Calculated properties

crystal  case  method  remark  result
amorphous InGaZnO_x (In/Ga/Zn molar ratio 2/1/2)  Zn atom (bonded to 4 O; 3.89 Å from the defect) at an O vacancy holding one H (charge +1; as H on metal; the missing O was bonded to 2 In and 1 Zn; nearest metals In at 2.1 Å, Zn at 2.5 Å, Zn at 2.6 Å, In at 2.7 Å and Zn at 3.2 Å)  HSE06 on r2SCAN geometries  such values missed their lab check; a learned potential made the glass  ⁶⁷Zn C_Q 28.8 MHz
amorphous Ga-Zn-O with Ga:Zn = 1:5  Zn atom (bonded to 4 O; 3.49 Å from the defect) at an O vacancy holding two H (charge +2; as one H on metal and a hydroxyl; the missing O was bonded to 4 Zn; nearest metals Zn at 1.9 Å, Zn at 2.0 Å, Zn at 2.4 Å, Zn at 2.7 Å and Zn at 3.5 Å)  r²SCAN  such values missed their lab check; a learned potential made the glass; the sign means little, as η is near 1  ⁶⁷Zn C_Q 12.9 MHz; asymmetry ηQ of the quadrupole coupling tensor 0.90
amorphous InGaZnO_x (In/Ga/Zn molar ratio 2/3/1)  Zn atom (bonded to 4 O; to 5 O without the defect; 3.74 Å from the defect) at interstitial H (charge -1; as a hydroxyl; nearest metals In at 2.6 Å, Ga at 2.8 Å, In at 2.9 Å, Ga at 3.0 Å and In at 3.1 Å)  HSE06 on r2SCAN geometries  such values missed their lab check; a learned potential made the glass; metals trap two of the electrons, and in HSE06 such forms are almost never as stable as charge +1; includes a lasting rearrangement of the glass  ⁶⁷Zn C_Q 35.9 MHz
amorphous InGaZnO_x (In/Ga/Zn molar ratio 1/3/2)  Zn atom (bonded to 5 O; 2.82 Å from the defect) at an O vacancy holding one H (charge -1; as H on metal; the missing O was bonded to 2 Ga and 1 Zn; nearest metals Ga at 1.5 Å, Ga at 1.6 Å, Zn at 2.0 Å, Ga at 3.5 Å and Zn at 3.5 Å)  HSE06 on r2SCAN geometries  such values missed their lab check; a learned potential made the glass; metals trap two of the electrons, and in HSE06 such forms are almost never as stable as charge +1  ⁶⁷Zn C_Q -25.4 MHz
amorphous In-Zn-O with In:Zn = 1:2  Zn atom (bonded to 5 O; to 4 O without the defect; 3.67 Å from the defect) at an O vacancy holding one H (charge -1; as H on metal; the missing O was bonded to 4 Zn; nearest metals Zn at 1.7 Å, Zn at 1.8 Å, Zn at 2.3 Å, Zn at 3.2 Å and Zn at 3.4 Å)  r²SCAN  such values missed their lab check; a learned potential made the glass; it may ionize in a larger cell; metals trap two of the electrons, and in HSE06 such forms are almost never as stable as charge +1; includes a lasting rearrangement of the glass  ⁶⁷Zn C_Q -20.5 MHz; asymmetry ηQ of the quadrupole coupling tensor 0.36
amorphous InGaZnO_x (In/Ga/Zn molar ratio 1/1/2)  Zn atom (neighbours O at 1.98, 1.99 and 2.00 Å; H at 1.60 Å; nearest metal Zn at 2.77 Å; 1.6 Å from the defect) at an O vacancy holding two H (charge 0; as two H on metals; the missing O was bonded to 1 Ga and 2 Zn; nearest metals Ga at 1.9 Å, Zn at 1.9 Å, Zn at 2.1 Å, Zn at 3.1 Å and Ga at 3.3 Å)  LAK on r2SCAN geometries  such values missed their lab check; a learned potential made the glass; the sign means little, as η is near 1  ⁶⁷Zn C_Q -16.9 MHz; asymmetry ηQ of the quadrupole coupling tensor 0.90
amorphous In-Zn-O with In:Zn = 1:3  Zn atom (bonded to 4 O at 1.94 to 2.10 Å) (the lower in coupling of 2 such), pristine, quenched model 5  LAK on r2SCAN geometries  such values missed their lab check; a learned potential made the glass; the sign means little, as η is near 1  ⁶⁷Zn C_Q 21.0 MHz
amorphous In-Zn oxide (In:Zn = 1:1)  Zn atom (bonded to 4 O; 3.64 Å from the defect) at interstitial H (charge -1; as H on metal; nearest metals In at 1.8 Å, In at 2.7 Å, Zn at 2.9 Å, In at 2.9 Å and Zn at 3.5 Å)  r²SCAN  such values missed their lab check; a learned potential made the glass; the structure isn't a minimum in HSE06; usually not the lowest form at this charge; the sign means little, as η is near 1  ⁶⁷Zn C_Q -7.6 MHz; asymmetry ηQ of the quadrupole coupling tensor 0.99
amorphous Ga-Zn-O with Ga:Zn = 1:2  Zn atom (bonded to 4 O; 3.65 Å from the defect) at interstitial H (charge +1; as a hydroxyl; nearest metals Ga at 2.4 Å, Zn at 2.5 Å, Zn at 2.6 Å, Zn at 2.8 Å and Ga at 2.9 Å)  HSE06 on r2SCAN geometries  such values missed their lab check; a learned potential made the glass; includes a lasting rearrangement of the glass  ⁶⁷Zn C_Q -22.9 MHz
amorphous InGaZnO_x (In/Ga/Zn molar ratio 1/1/4)  Zn atom (bonded to 5 O; 3.63 Å from the defect) at an O vacancy holding one H (charge +1; as H on metal; the missing O was bonded to 1 Ga and 2 Zn; nearest metals Ga at 1.8 Å, Zn at 2.1 Å, Zn at 2.8 Å, Zn at 3.2 Å and Zn at 3.3 Å)  HSE06 on r2SCAN geometries  such values missed their lab check; a learned potential made the glass  ⁶⁷Zn C_Q -21.5 MHz
amorphous In-Ga-Zn oxide (In:Ga:Zn = 1:3:6)  Zn atom (bonded to 4 O; to 5 O without the defect; 3.85 Å from the defect) at an O vacancy (charge 0; the missing O was bonded to 1 Ga and 3 Zn; nearest metals Zn at 1.4 Å, Ga at 1.6 Å, Zn at 2.4 Å, Zn at 2.6 Å and Zn at 3.3 Å)  LAK on r2SCAN geometries  such values missed their lab check; a learned potential made the glass; includes a lasting rearrangement of the glass  ⁶⁷Zn C_Q 11.6 MHz
amorphous InGaZnO_x (In/Ga/Zn molar ratio 1/2/1)  Zn atom (with a share of the trapped electrons; neighbours O at 1.97, 2.05 and 2.08 Å; nearest metal Ga at 2.48 Å; 2.02 Å from the defect) at an O vacancy (charge 0; the missing O was bonded to 2 Ga and 2 Zn; nearest metals Ga at 1.3 Å, Zn at 1.8 Å, Zn at 2.0 Å, Ga at 2.4 Å and Ga at 3.2 Å)  LAK on r2SCAN geometries  such values missed their lab check; a learned potential made the glass; includes a lasting rearrangement of the glass  ⁶⁷Zn C_Q -17.1 MHz; asymmetry ηQ of the quadrupole coupling tensor 0.81
amorphous In-Zn-O with In:Zn = 1:5  Zn atom (bonded to 4 O; 2.69 Å from the defect) at an O vacancy holding two H (charge +2; as one H on metal and a hydroxyl; the missing O was bonded to 2 In and 2 Zn; nearest metals Zn at 1.8 Å, In at 2.4 Å, In at 2.4 Å, Zn at 2.8 Å and Zn at 3.6 Å)  HSE06 on r2SCAN geometries  such values missed their lab check; a learned potential made the glass  ⁶⁷Zn C_Q -28.2 MHz
amorphous InGaZnO_x (In/Ga/Zn molar ratio 2/1/3)  Zn atom (bonded to 5 O; 2.53 Å from the defect) at interstitial H (charge -1; as a hydroxyl; nearest metals In at 2.3 Å, In at 2.5 Å, Zn at 2.5 Å, Zn at 2.6 Å and Zn at 2.7 Å)  r²SCAN  such values missed their lab check; a learned potential made the glass; metals trap two of the electrons, and in HSE06 such forms are almost never as stable as charge +1  ⁶⁷Zn C_Q 12.5 MHz; asymmetry ηQ of the quadrupole coupling tensor 0.48
amorphous InGaZnO4  Zn atom (neighbours O at 1.96, 2.08 and 2.12 Å; H at 1.62 Å; nearest metal Zn at 2.88 Å; 1.62 Å from the defect) at an O vacancy with one H 4.0 Å away (charge -1; as H on metal; the missing O was bonded to 1 In, 1 Ga and 1 Zn; the metals nearest to the vacant site are Ga at 1.4 Å, In at 1.7 Å, Zn at 2.2 Å, Zn at 3.3 Å and In at 3.5 Å)  r²SCAN  such values missed their lab check; a learned potential made the glass; metals trap two of the electrons, and in HSE06 such forms are almost never as stable as charge +1  ⁶⁷Zn C_Q 21.3 MHz; asymmetry ηQ of the quadrupole coupling tensor 0.12
amorphous Ga-Zn-O with Ga:Zn = 5:1  Zn atom (bonded to 5 O; to 4 O without the defect; 2.47 Å from the defect) at interstitial H (charge -1; as a hydroxyl; nearest metals Zn at 2.5 Å, Ga at 2.5 Å, Zn at 2.6 Å, Ga at 2.8 Å and Ga at 3.0 Å)  HSE06 on r2SCAN geometries  such values missed their lab check; a learned potential made the glass; metals trap two of the electrons  ⁶⁷Zn C_Q 20.2 MHz
amorphous Ga-Zn-O with Ga:Zn = 1:1  Zn atom (bonded to 4 O; 3.42 Å from the defect) at interstitial H (charge -1; as H on metal; nearest metals Ga at 1.5 Å, Zn at 2.8 Å, Zn at 2.9 Å, Ga at 3.1 Å and Ga at 3.2 Å)  LAK on r2SCAN geometries  such values missed their lab check; a learned potential made the glass; usually not the lowest form at this charge; the sign means little, as η is near 1  ⁶⁷Zn C_Q 14.1 MHz
amorphous In-Zn oxide (In:Zn = 2:1)  Zn atom (bonded to 4 O; 3.92 Å from the defect) at an O vacancy (charge +2; the missing O was bonded to 4 In and 1 Zn; nearest metals In at 2.3 Å, In at 2.3 Å, Zn at 2.4 Å, In at 2.4 Å and In at 2.5 Å)  HSE06 on r2SCAN geometries  such values missed their lab check; a learned potential made the glass; the sign means little, as η is near 1  ⁶⁷Zn C_Q -19.1 MHz
amorphous InGaZnO_x (In/Ga/Zn molar ratio 5/1/6)  Zn atom (bonded to 5 O at 1.98 to 2.21 Å), pristine, quenched model 5  r2SCAN with semicore states  such values missed their lab check; a learned potential made the glass  ⁶⁷Zn C_Q -18.5 MHz
amorphous InGaZnO_x (In/Ga/Zn molar ratio 1/4/1)  Zn atom (bonded to 5 O at 2.00 to 2.31 Å), pristine, quenched model 3  LAK on r2SCAN geometries  such values missed their lab check; a learned potential made the glass  ⁶⁷Zn C_Q 27.6 MHz
amorphous InGaZnO_x (In/Ga/Zn molar ratio 4/2/3)  Zn atom (with a share of the trapped electrons; neighbours O at 1.94 and 2.05 Å; H at 1.69 Å; nearest metal Ga at 2.46 Å; 1.45 Å from the defect) at an O vacancy with one H 2.2 Å away (charge -1; as H on metal; the missing O was bonded to 1 In, 1 Ga and 2 Zn; the metals nearest to the vacant site are Zn at 1.4 Å, Ga at 1.5 Å, Zn at 2.0 Å, In at 2.4 Å and Zn at 3.4 Å)  HSE06 on r2SCAN geometries  such values missed their lab check; a learned potential made the glass; it may ionize in a larger cell; metals trap two of the electrons, and in HSE06 such forms are almost never as stable as charge +1  ⁶⁷Zn C_Q 12.1 MHz; asymmetry ηQ of the quadrupole coupling tensor 0.56
amorphous In-Ga-Zn oxide (In:Ga:Zn = 3:1:1)  Zn atom (bonded to 4 O; 3.64 Å from the defect) at an O vacancy with one H 2.8 Å away (charge -1; as H on metal; the missing O was bonded to 3 In; the metals nearest to the vacant site are In at 1.6 Å, In at 1.8 Å, In at 2.3 Å, In at 3.2 Å and Ga at 3.6 Å)  LAK on r2SCAN geometries  such values missed their lab check; a learned potential made the glass; it may ionize in a larger cell; metals trap two of the electrons, and in HSE06 such forms are almost never as stable as charge +1  ⁶⁷Zn C_Q 24.5 MHz
amorphous In-Zn oxide (In:Zn = 5:1)  Zn atom (bonded to 4 O; 2.98 Å from the defect) at interstitial H (charge -1; as H on metal; nearest metals In at 1.9 Å, In at 2.0 Å, In at 2.8 Å, Zn at 3.0 Å and In at 3.2 Å)  HSE06 on r2SCAN geometries  such values missed their lab check; a learned potential made the glass; usually not the lowest form at this charge; includes a lasting rearrangement of the glass  ⁶⁷Zn C_Q -22.1 MHz